Simulation summary

r2SCAN+rVV10 shifted to the HSE06 gap predicts that C17H15IO2S (No. 2) has an onset of direct absorption at 1 per μm of 3.60 eV, a computed onset above band gap of 0.10 eV, an onset of direct absorption at 10 per μm of 3.60 eV, a direct absorption at 589 nm of 0.00 per μm and an efficiency of an ideal solar cell 0.5 μm thick by direct absorption of 0.9 %.